Task: estimate the LDA result for MgNbI4 [R-3m] (on the lattice of MgVI4).
Answer: density of states N(E) averaged over approximately EF ± 0.2 eV 0.639 states/eV per atom

Task: estimate the r²SCAN result for intermetallic Ni₂In₃ [P3̄m1] (uniaxial strain ε = -0.8% along [112̄0]).
Answer: density of states N(E) averaged over approximately EF ± 0.2 eV 0.310 states/eV per atom, strain energy 0.399 meV atom⁻¹ and uniaxial tensile stress (negative in compression) -1.008 GPa

Task: estimate the AM05 result for intermetallic Ti₂NbCu [Fm3̄m].
Answer: density of states N(E) averaged over approximately EF ± 0.2 eV 0.906 states/eV per atom and mean magnitude of the group velocity on the Fermi surface 2.758 10⁵ m/s

Q: What does r²SCAN give for intermetallic Nb₅Cr [Cmmm] (under biaxial strain of -2.4% in the (010) plane)?
A: The density of states N(E) averaged over approximately EF ± 0.2 eV is 1.253 states/eV per atom, the strain energy is 7.803 meV atom⁻¹ and the mean in-plane stress σ∥ (positive = tensile) is -2.702 GPa.